DFT results

## one W atom replacing one Si atom 2.7 Å under the Si-terminated (011) face of IrSi, c > a > b cell setting
RPBE on rescaled rev-vdW-DF2 geometries results
remark: the same calculation in rev-vdW-DF2 missed its lab check on pure metals; a whole plane shifted sideways, so it may depend on the slab's size; reference state: a whole plane shifted sideways, so it may depend on the slab's size
segregation energy E_seg with respect to the same type of site at a depth of 4.5 Å (negative if this site is favoured): -0.20 eV

## Co native oxide surface model: wurtzite CoO(0001), 5.7 OH/nm², all bridging, reaction MoCl5 → MoCl5* (between the inhibitors) at a full inhibitor layer of aniline (bound by aniline + OH* → C6H6N* + H2O; 3.6 per nm²), 1.40 nm² periodic slab model
r2SCAN+rVV10 results
remark: not checked against measurements; its electronic state is in doubt; the top may be a constrained point on the way into the layer
apparent barrier (transition state vs. separated reactants): -1.36 eV